Calculated properties

[HSE06 on r²SCAN geometries] amorphous InGaZnO4 (cooled at 270 K/ps), Ga atom (bonded to 4 O; 3.09 Å from the defect) at interstitial H (charge -1; as H on metal; nearest metals Ga at 1.7 Å, In at 2.0 Å, In at 2.7 Å, Ga at 3.1 Å and Ga at 3.1 Å) (remark: such values missed their lab check; a learned potential made the glass; usually not the lowest form at this charge): quadrupole coupling C_Q of ⁷¹Ga = 15.5 MHz